According to DFT-PBEsol, rhombohedral Al4C3 ((11-20) biaxial strain, ε = +4.5%) has a lattice parameter a of 3.436 Å, a lattice parameter c of 26.11 Å, a mass per unit volume of 2.778 g cm⁻³, an average distance from each atom to its closest neighbor of 2.007 Å, a shortest center-to-vertex distance in the C coordination polyhedron of 1.978 Å and a d_max from C to its first coordination shell of 2.312 Å. As measured, unstrained Al4C3 (D71, R-3m) has a = 3.33, c = 24.94 Å and a density of 2.95 g/cm³.

At the DFT-PBEsol level, Ga3Al2Sb5 [R3m, #160] shows a lattice parameter a of 4.335 Å, a lattice parameter c of 53.07 Å, a mass per unit volume of 5.029 g cm⁻³ and an average distance from each atom to its closest neighbor of 2.651 Å.

According to DFT (r2SCAN), InGaAsSb [Pmm2] (+1.5% biaxial strain in the (010) plane) has a lattice parameter a of 4.364 Å, a b-axis length of 4.303 Å, a lattice parameter c of 6.246 Å, a mass per unit volume of 5.397 g cm⁻³, an average distance from each atom to its closest neighbor of 2.612 Å and a shortest center-to-vertex distance in the In coordination polyhedron of 2.665 Å.

At the DFT-PBEsol level, Cs3AuTe [P63/mmc] (at 1 GPa) shows a lattice parameter a of 8.166 Å, a lattice parameter c of 9.213 Å, a mass per unit volume of 4.515 g cm⁻³, an average distance from each atom to its closest neighbor of 3.566 Å, a shortest center-to-vertex distance in the Cs coordination polyhedron of 3.436 Å and a d_max from Cs to its first coordination shell of 3.436 Å.

At the DFT-PBE level, Pt shows a lattice parameter a of 3.968 Å, a mass per unit volume of 20.74 g cm⁻³, an average distance from each atom to its closest neighbor of 2.806 Å and a shortest Pt–X distance (X any atom) of 2.806 Å. Experiment gives it a = 3.92 Å (cubic) and a density of 21.45 g/cm³ (native platinum).

According to PBE+D3(BJ), W2Mo2SeTe7 [Pm, #6] ((001) biaxial strain, ε = -2%) has a lattice parameter a of 6.150 Å, a b-axis length of 3.378 Å, a lattice parameter c of 13.80 Å, a mass per unit volume of 8.909 g cm⁻³, an average distance from each atom to its closest neighbor of 2.683 Å and a shortest center-to-vertex distance in the Mo coordination polyhedron of 2.522 Å.

According to DFT-PBE, ErFeSn4 [Pmma] has a lattice parameter a of 9.586 Å, a b-axis length of 4.185 Å and a lattice parameter c of 7.176 Å.

At the DFT-PBE level, Zr7Ni6B8 [P6/m, #175] shows a lattice parameter a of 9.233 Å and a lattice parameter c of 3.437 Å.

According to DFT-PBEsol, WTa5Cr2N8 [C2/m] (spins ferromagnetic) has a lattice parameter a of 9.802 Å, a b-axis length of 5.731 Å, a lattice parameter c of 5.648 Å, a mass per unit volume of 13.66 g cm⁻³, an average distance from each atom to its closest neighbor of 2.142 Å and a β angle of the conventional unit cell of 90.06 deg.

According to DFT (r2SCAN), Si2GeSn [P-4m2, #115] ((110) biaxial strain, ε = +0.5%) has a lattice parameter a of 4.084 Å, a lattice parameter c of 5.829 Å, a mass per unit volume of 4.228 g cm⁻³, an average distance from each atom to its closest neighbor of 2.479 Å, a shortest center-to-vertex distance in the Sn coordination polyhedron of 2.573 Å and a d_max from Sn to its first coordination shell of 2.573 Å.

At the DFT-PBEsol level, B6N5P [R3, #146] ((0001) biaxial strain, ε = -3.6%) shows a lattice parameter a of 4.452 Å, a lattice parameter c of 13.34 Å, a mass per unit volume of 3.610 g cm⁻³, an average distance from each atom to its closest neighbor of 1.564 Å, a shortest center-to-vertex distance in the P coordination polyhedron of 1.777 Å and a d_max from P to its first coordination shell of 1.811 Å.

At the DFT-PBE level, ZrTiO4 [I-4m2] shows a lattice parameter a of 3.919 Å, a lattice parameter c of 10.26 Å, a mass per unit volume of 4.278 g cm⁻³, an average distance from each atom to its closest neighbor of 1.999 Å, a shortest center-to-vertex distance in the Zr coordination polyhedron of 2.043 Å and a d_max from Zr to its first coordination shell of 2.188 Å. In the lab, ZrTiO4 (orthorhombic, Pbcn) shows a density of 5.15 g/cm³ (theoretical density from unit cell).

According to DFT-PBE, Ir2PtNiSi4 [Pm, #6] ((100) biaxial strain, ε = -0.8%) has a lattice parameter a of 5.402 Å, a b-axis length of 3.491 Å, a lattice parameter c of 6.001 Å, a mass per unit volume of 11.01 g cm⁻³, an average distance from each atom to its closest neighbor of 2.388 Å and a shortest center-to-vertex distance in the Ir coordination polyhedron of 2.379 Å.

According to DFT-PBEsol, a nanosheet of ZrTe5 has a lattice parameter a of 3.975 Å, a b-axis length of 13.64 Å, an average distance from each atom to its closest neighbor of 2.882 Å and a thickness d from the bottommost to the topmost atom of 5.177 Å.

According to DFT-PBE, Li2BiAsF12 [P-1] (remark: doubtful) has a lattice parameter a of 5.279 Å and a lattice parameter c of 9.158 Å.

At the DFT-PBE level, CuAu-type MgIn ((110) biaxial strain, ε = +1%) shows a lattice parameter a of 3.265 Å, a lattice parameter c of 4.476 Å, a mass per unit volume of 4.843 g cm⁻³, an average distance from each atom to its closest neighbor of 3.202 Å, a shortest center-to-vertex distance in the Mg coordination polyhedron of 3.202 Å and a d_max from Mg to its first coordination shell of 3.265 Å. Experimentally, unstrained MgIn (β'', L10, P4/mmm) has a = 3.24, c = 4.38 Å (approximate composition, stable below about 300 C).

At the DFT (r2SCAN) level, Pt4SiGe3 [Pm, #6] shows a lattice parameter a of 5.753 Å, a b-axis length of 3.672 Å, a lattice parameter c of 6.101 Å, a mass per unit volume of 13.22 g cm⁻³, an average distance from each atom to its closest neighbor of 2.463 Å and a β angle of the conventional unit cell of 90.18 deg.

According to DFT (LDA), a nanosheet of SnSSe has a lattice parameter a of 3.691 Å, a b-axis length of 6.377 Å, an average distance from each atom to its closest neighbor of 2.592 Å and a thickness d from the bottommost to the topmost atom of 3.197 Å.

According to DFT-PBE, AgAlSSe [Cc, #9] ((010) biaxial strain, ε = +1.5%) has a lattice parameter a of 8.441 Å, a b-axis length of 8.217 Å, a lattice parameter c of 6.853 Å, a mass per unit volume of 4.301 g cm⁻³, an average distance from each atom to its closest neighbor of 2.395 Å and a shortest center-to-vertex distance in the Ag coordination polyhedron of 2.570 Å.

At the PBE+D3(BJ) level, HfVSe4 [P2/m, #10] (at p = 4 GPa) shows a lattice parameter a of 5.721 Å, a b-axis length of 3.458 Å, a lattice parameter c of 6.016 Å, a mass per unit volume of 7.607 g cm⁻³, an average distance from each atom to its closest neighbor of 2.522 Å and an average V-site bond length (6 nearest neighbors) of 2.504 Å.

At the DFT-PBE level, SnSi4 [Cm, #8] ((010) biaxial strain, ε = -0.5%) shows a lattice parameter a of 13.29 Å, a b-axis length of 4.035 Å, a lattice parameter c of 9.805 Å, a mass per unit volume of 3.350 g cm⁻³, an average distance from each atom to its closest neighbor of 2.402 Å and a shortest center-to-vertex distance in the Sn coordination polyhedron of 2.560 Å.

According to DFT-PBE, Cs2PdI2F4 [C2/m, #12] (uniaxial strain ∥ [010]: +0.5%) (remark: doubtful: the cell may not be fully relaxed) has a lattice parameter a of 10.89 Å, a lattice parameter c of 8.835 Å, a mass per unit volume of 4.036 g cm⁻³, an average distance from each atom to its closest neighbor of 2.412 Å, a shortest center-to-vertex distance in the Pd coordination polyhedron of 1.983 Å and a d_max from Pd to its first coordination shell of 1.983 Å.

According to DFT-PBEsol, CsRbClI [P4mm] (-3.6% biaxial strain in the (001) plane) has a lattice parameter a of 4.811 Å, a lattice parameter c of 7.866 Å, a mass per unit volume of 3.473 g cm⁻³, an average distance from each atom to its closest neighbor of 3.294 Å, a shortest center-to-vertex distance in the Rb coordination polyhedron of 3.152 Å and a d_max from Rb to its first coordination shell of 3.455 Å.

At the DFT-PBE level, TiTaN [Cmmm, #65] shows a lattice parameter a of 7.009 Å, a b-axis length of 7.248 Å, a lattice parameter c of 3.073 Å, a mass per unit volume of 10.33 g cm⁻³, an average distance from each atom to its closest neighbor of 2.083 Å and a shortest center-to-vertex distance in the Ta coordination polyhedron of 2.092 Å.

At the DFT-PBE level, γ′-Fe4C (uniaxial strain ∥ [111]: +3%) shows a lattice parameter a of 3.789 Å, a mass per unit volume of 7.191 g cm⁻³, an average distance from each atom to its closest neighbor of 2.044 Å, a shortest center-to-vertex distance in the C coordination polyhedron of 1.895 Å, a d_max from C to its first coordination shell of 1.895 Å and an average Poisson strain of -1.189 %.

At the PBE+U level, Tb2Tl2V2O7 [P-3m1, #164] shows a lattice parameter a of 5.921 Å and a lattice parameter c of 7.365 Å.

According to DFT-PBEsol, Cs2DyCuCl6 [Fm-3m, #225] has a lattice parameter a of 10.26 Å, a mass per unit volume of 4.338 g cm⁻³ and an average distance from each atom to its closest neighbor of 2.733 Å.

At the DFT-PBE level, cubic spinel CuCr2O4 shows a lattice parameter a of 8.371 Å, a mass per unit volume of 5.243 g cm⁻³, an average distance from each atom to its closest neighbor of 1.988 Å, a shortest center-to-vertex distance in the Cu coordination polyhedron of 2.014 Å and a d_max from Cu to its first coordination shell of 2.014 Å. Experiment gives it a = 8.35 Å (spinel). Experiment gives CuCr2O4 (phase not stated) a density of 5.4 g/cm³ (tetragonal).

According to DFT-PBE, GaAlSb2 [P3m1] (-1.5% biaxial strain in the (11-20) plane) has a lattice parameter a of 4.350 Å, a lattice parameter c of 7.114 Å, a mass per unit volume of 4.787 g cm⁻³, an average distance from each atom to its closest neighbor of 2.666 Å, a shortest center-to-vertex distance in the Ga coordination polyhedron of 2.667 Å and a d_max from Ga to its first coordination shell of 2.683 Å.

At the DFT-PBEsol level, MnFeIn4O8 [F-43m, #216] (remark: not the ground state) shows a lattice parameter a of 8.990 Å, a mass per unit volume of 6.382 g cm⁻³, an average distance from each atom to its closest neighbor of 2.080 Å, a shortest center-to-vertex distance in the Fe coordination polyhedron of 2.020 Å and a d_max from Fe to its first coordination shell of 2.020 Å.

According to DFT-PBEsol, Pb2ZrTiO6 [Pmm2, #25] ((010) biaxial strain, ε = +1%) has a lattice parameter a of 4.048 Å, a b-axis length of 7.878 Å, a lattice parameter c of 4.308 Å, a mass per unit volume of 7.850 g cm⁻³, an average distance from each atom to its closest neighbor of 2.034 Å and a shortest center-to-vertex distance in the Pb coordination polyhedron of 2.470 Å.

According to PBE+U, Li5Cr2Fe5O12 [C2] has a lattice parameter a of 5.182 Å, a b-axis length of 8.972 Å, a lattice parameter c of 9.994 Å and a β angle of the conventional unit cell of 99.10 deg.